Computed values

| crystal | system | theory | remark | result |
|---|---|---|---|---|
| amorphous Si:H at 10 at.% H concentration (cell composition H12Si108) | one CH4 molecule, at one cell's bottleneck, in a ring of 11 Si atoms, centred 0.84 Å from the nearest atom of the undisturbed glass, closest contact H to H 1.86 Å, at the transition state | r2SCAN+rVV10 | a learned potential made the glass | 7th highest harmonic frequency from the guest-only partial Hessian 1310 cm^-1; 8th highest harmonic frequency from the guest-only partial Hessian 1290 cm^-1; 9th highest harmonic frequency from the guest-only partial Hessian 1260 cm^-1; 10th highest harmonic frequency from the guest-only partial Hessian 520 cm^-1; 11th highest harmonic frequency from the guest-only partial Hessian 450 cm^-1; 12th highest harmonic frequency from the guest-only partial Hessian 360 cm^-1 |
| amorphous SiO2 of low density | one He atom, at one cell's lowest site, centred 3.17 Å from the nearest atom of the undisturbed glass, closest contact He to O 3.17 Å, at rest | r2SCAN+rVV10 | the glass is a bond-switching model | highest harmonic frequency of the guest (host atoms fixed) 70 cm^-1 |
| a-SiCN:H (39 at.% H, Si36N22C28H54) | one H2O molecule, in the transition state at the diffusion bottleneck of one model cell, within a ring of 13 silicon, 10 carbon and 3 nitrogen atoms, centred 1.92 Å from the nearest atom of the undistorted glass, with a closest contact of 1.95 Å between H and H | r2SCAN+rVV10 | the glass is a bond-switching model; for the intact gas, which may also react with the glass | 7th highest harmonic frequency from the guest-only partial Hessian 200 cm^-1; 8th highest harmonic frequency from the guest-only partial Hessian 110 cm^-1 |
| amorphous SiOCN containing 11 atomic percent hydrogen (modeled as Si40O40N18C10H14) | one Cl2 molecule, at one cell's bottleneck, in a ring of 8 Si, 1 C, 2 N and 5 O atoms, centred 2.14 Å from the nearest atom of the undisturbed glass, closest contact Cl to H 2.41 Å, at the transition state | r2SCAN+rVV10 | the glass is a bond-switching model; for the intact gas, which may also react with the glass | highest harmonic frequency of the guest (host atoms fixed) 540 cm^-1; harmonic vibrational frequency of the guest's 2nd highest mode with the glass atoms frozen 200 cm^-1; 3rd largest harmonic wavenumber of the guest species with the host immobilized 170 cm^-1; 4th highest harmonic frequency from the guest-only partial Hessian 160 cm^-1; 5th highest harmonic frequency from the guest-only partial Hessian 140 cm^-1 |
| OSG (SiCOH) with two methyl groups per three Si atoms (modeled as Si27C18O45H54) | one HCl molecule, at the transition state in the bottleneck of one cell, centered 2.34 Å from the nearest atom of the unperturbed glass, shortest contact H···H 1.97 Å | r2SCAN+rVV10 | the glass is a bond-switching model; one of the path's saddles is unconfirmed, so the barrier may be too low; a lower path may be missing; the top is approximate, as no saddle converged | highest harmonic frequency of the guest (host atoms fixed) 2910 cm^-1; harmonic vibrational frequency of the guest's 2nd highest mode with the glass atoms frozen 230 cm^-1; 3rd largest harmonic wavenumber of the guest species with the host immobilized 180 cm^-1; 4th highest harmonic frequency from the guest-only partial Hessian 100 cm^-1; 5th highest harmonic frequency from the guest-only partial Hessian 70 cm^-1 |
| amorphous SiBCN with 8% H (modelled as Si28B24N54C8H10) | one H2 molecule, at one cell's lowest site, centred 2.39 Å from the nearest atom of the undisturbed glass, closest contact H to H 2.31 Å, at rest | r2SCAN+rVV10 | the glass is a bond-switching model; for the intact gas, which may also react with the glass | highest harmonic frequency of the guest (host atoms fixed) 4300 cm^-1; harmonic vibrational frequency of the guest's 2nd highest mode with the glass atoms frozen 390 cm^-1; 3rd largest harmonic wavenumber of the guest species with the host immobilized 340 cm^-1; 4th highest harmonic frequency from the guest-only partial Hessian 210 cm^-1; 5th highest harmonic frequency from the guest-only partial Hessian 170 cm^-1; 6th highest harmonic frequency from the guest-only partial Hessian 130 cm^-1 |
| hydrogenated amorphous carbon (a-C:H) with 36% H (modelled as C96H54) | one N2 molecule, at one cell's bottleneck, centred 1.81 Å from the nearest atom of the undisturbed glass, closest contact N to H 1.89 Å, at the transition state | r2SCAN+rVV10 | the glass is a bond-switching model; for the intact gas, which may also react with the glass | highest harmonic frequency of the guest (host atoms fixed) 2430 cm^-1; harmonic vibrational frequency of the guest's 2nd highest mode with the glass atoms frozen 350 cm^-1; 3rd largest harmonic wavenumber of the guest species with the host immobilized 300 cm^-1; 4th highest harmonic frequency from the guest-only partial Hessian 240 cm^-1; 5th highest harmonic frequency from the guest-only partial Hessian 220 cm^-1 |
| hydrogenated amorphous silicon carbonitride (SiCN:H) with 21% H (modelled as Si46N32C26H28) | one NH3 molecule, at one cell's bottleneck, in a ring of 9 Si, 4 C and 5 N atoms, centred 1.39 Å from the nearest atom of the undisturbed glass, closest contact H to H 1.69 Å, at the transition state | r2SCAN+rVV10 | the glass is a bond-switching model; for the intact gas, which may also react with the glass | 7th highest harmonic frequency from the guest-only partial Hessian 650 cm^-1; 8th highest harmonic frequency from the guest-only partial Hessian 500 cm^-1; 9th highest harmonic frequency from the guest-only partial Hessian 400 cm^-1; 10th highest harmonic frequency from the guest-only partial Hessian 390 cm^-1; 11th highest harmonic frequency from the guest-only partial Hessian 330 cm^-1 |
| organosilicate glass (SiCOH) with CH3/Si = 1 (Si22C22O33H66 model) | one CH4 molecule, site of lowest insertion energy in one supercell, nearest atom of the unperturbed glass 2.07 Å from its center, tightest contact H–H 2.50 Å, thermal motion neglected | r2SCAN+rVV10 | the glass is a bond-switching model | 13th highest harmonic frequency from the guest-only partial Hessian 90 cm^-1; 14th highest harmonic frequency from the guest-only partial Hessian 90 cm^-1; 15th highest harmonic frequency from the guest-only partial Hessian 80 cm^-1 |
| amorphous phase of Si4O5N2 | one NH3 molecule, saddle-point configuration at one model cell's migration bottleneck, inside a ring containing 7 Si, 3 N and 4 O, centre 2.03 Å from the nearest atom of the guest-free glass, minimum guest–host distance 1.94 Å (H–O) | r2SCAN+rVV10 | a learned potential made the glass; a lower path may be missing | highest harmonic frequency of the guest (host atoms fixed) 3760 cm^-1; harmonic vibrational frequency of the guest's 2nd highest mode with the glass atoms frozen 3680 cm^-1; 3rd largest harmonic wavenumber of the guest species with the host immobilized 3500 cm^-1; 4th highest harmonic frequency from the guest-only partial Hessian 1610 cm^-1; 5th highest harmonic frequency from the guest-only partial Hessian 1530 cm^-1; 6th highest harmonic frequency from the guest-only partial Hessian 820 cm^-1 |
| amorphous HfSiO4 | one triplet O2 molecule, at one cell's bottleneck, in a ring of 3 Hf, 4 Si and 7 O atoms, centred 1.56 Å from the nearest atom of the undisturbed glass, closest contact O to O 2.44 Å, at the transition state | r2SCAN+rVV10 | a learned potential made the glass; the search can miss sites where the gas takes an electron or reacts | highest harmonic frequency of the guest (host atoms fixed) 1500 cm^-1; harmonic vibrational frequency of the guest's 2nd highest mode with the glass atoms frozen 300 cm^-1; 3rd largest harmonic wavenumber of the guest species with the host immobilized 270 cm^-1; 4th highest harmonic frequency from the guest-only partial Hessian 150 cm^-1; 5th highest harmonic frequency from the guest-only partial Hessian 130 cm^-1 |
| amorphous ZrO2 | one H2O molecule, at one cell's lowest site, centred 2.12 Å from the nearest atom of the undisturbed glass, closest contact H to O 1.31 Å, at rest | r2SCAN+rVV10 | a learned potential made the glass; bonds of the glass change; for the intact gas, which may also react with the glass | 7th highest harmonic frequency from the guest-only partial Hessian 470 cm^-1; 8th highest harmonic frequency from the guest-only partial Hessian 340 cm^-1; 9th highest harmonic frequency from the guest-only partial Hessian 250 cm^-1 |
| carbon-doped oxide (SiCOH) with one CH3 for every three Si (amorphous Si30C10O55H30 model) | one CO2 molecule, solute at rest in its lowest-energy site in one amorphous cell, centred 2.47 Å from the nearest atom of the solute-free host, minimum solute–host separation r(C–H) = 2.62 Å | r2SCAN+rVV10 | the glass is a bond-switching model | highest harmonic frequency of the guest (host atoms fixed) 2410 cm^-1; harmonic vibrational frequency of the guest's 2nd highest mode with the glass atoms frozen 1350 cm^-1; 3rd largest harmonic wavenumber of the guest species with the host immobilized 640 cm^-1; 4th highest harmonic frequency from the guest-only partial Hessian 630 cm^-1; 5th highest harmonic frequency from the guest-only partial Hessian 120 cm^-1; 6th highest harmonic frequency from the guest-only partial Hessian 100 cm^-1 |
| threefold-coordinated (sp²) amorphous BN | one Cl2 molecule, solute at rest in its lowest-energy site in one amorphous cell, centred 3.04 Å from the nearest atom of the solute-free host, minimum solute–host separation r(Cl–B) = 3.05 Å | r2SCAN+rVV10 | the glass is a bond-switching model; for the intact gas, which may also react with the glass | highest harmonic frequency of the guest (host atoms fixed) 500 cm^-1; harmonic vibrational frequency of the guest's 2nd highest mode with the glass atoms frozen 150 cm^-1; 3rd largest harmonic wavenumber of the guest species with the host immobilized 140 cm^-1; 4th highest harmonic frequency from the guest-only partial Hessian 100 cm^-1; 5th highest harmonic frequency from the guest-only partial Hessian 60 cm^-1; 6th highest harmonic frequency from the guest-only partial Hessian 50 cm^-1 |
| amorphous SiC:H dielectric whose H atomic fraction is 42% (represented by Si40C44H60) | one Kr atom, solute at rest in its lowest-energy site in one amorphous cell, centred 2.82 Å from the nearest atom of the solute-free host, minimum solute–host separation r(Kr–H) = 2.84 Å | r2SCAN+rVV10 | the glass is a bond-switching model | highest harmonic frequency of the guest (host atoms fixed) 60 cm^-1; harmonic vibrational frequency of the guest's 2nd highest mode with the glass atoms frozen 40 cm^-1; 3rd largest harmonic wavenumber of the guest species with the host immobilized 30 cm^-1 |